We ran ωB97M-V/SMD//B3LYP-D4 on the wet-etch step in which HF in water breaks the Si-O bond of the SiO2 cluster model Si(OH)F2-OSiH3 (with 3 extra explicit water molecules and 1 M etchant, via an associative route) (remark: this method missed its lab check) and found that its product complex (PC) electronic energy relative to infinitely separated reactants is -44.2 kJ/mol.
We ran ωB97M-V/SMD//B3LYP-D4 on neutral Ge–Sn bond hydrolysis in GeF3–SnH3 (GeSn cluster model) in water (3 additional explicit water molecules, pure water, associative mechanism) (remark: this method missed its lab check) and found that its product complex (PC) electronic energy relative to infinitely separated reactants is -5.5 kJ/mol.